Q: What does DFT-r2SCAN give for the YHgCd2 (041) surface (space group #63)?
A: The work function φ is 3.9 eV.